DFT results

With r2SCAN, we obtain for orthorhombic Ag4 S1 Sr2 Te3 (Amm2, no. 38) (remark: doubtful: the cell and its end members may not have kept one structure) an energy of mixing from SrAg2Te2 and SrAg2S2 in the I4/mmm structure of 23.13 meV/atom. With LDA, we obtain for orthorhombic Ag4 S3 Sr2 Te1 (Amm2, no. 38) (remark: doubtful: it includes the strain energy of another functional's geometry) an energy of mixing from SrAg2Te2 and SrAg2S2 in the I4/mmm structure of 24.60 meV/atom.